Computed values

Task: estimate the r²SCAN result for Mn3Al (Pmmm).
Answer: C<sub>11</sub> 127 GPa, C<sub>12</sub> 81.2 GPa, C<sub>13</sub> 44.7 GPa, C<sub>22</sub> 110 GPa, C<sub>23</sub> 62.4 GPa and C<sub>33</sub> 147 GPa

Q: What does r²SCAN give for orthorhombic Ga<sub>3</sub>CuZr<sub>4</sub> (Pmm2)?
A: The ε″ (interband, 3 eV) is 11 and the ε″ (interband, 5 eV) is 7.8.

Task: estimate the r²SCAN result for Ba2AuZn2 (C2/m).
Answer: ε″ (interband, 0.5 eV) 76, ε″ (interband, 0.75 eV) 53, ε″ (interband, 1 eV) 35, ε″ (interband, 1.25 eV) 26, ε″ (interband, 1.5 eV) 19 and ε″ (interband, 2 eV) 8.8

Task: estimate the r²SCAN result for Li3ScBr4Cl2 (C2).
Answer: enthalpy of formation -1.96 eV per atom

Q: What does r2SCAN + spin-orbit coupling give for tetragonal CoFe<sub>2</sub>P (I-4)?
A: The orbital moment per Co atom (M ∥ c) is 0.046 μB and the Co orbital moment for magnetization along the a axis is 0.053 μB.

Task: estimate the r²SCAN result for monoclinic RhFe<sub>4</sub> (C2/m).
Answer: real permittivity ε′ at 633 nm -4.3 and imaginary part of the dielectric function at 633 nm 20

Task: estimate the r²SCAN result for La2Nb3Si4 (P21/c).
Answer: V/N 19.5 Å^3/atom

Q: What does r²SCAN give for SmMn6Sn6 (P6/mmm)?
A: The shortest Mn–Sn bond length is 2.80 angstrom and the shortest Sm–Sn bond length is 3.09 angstrom.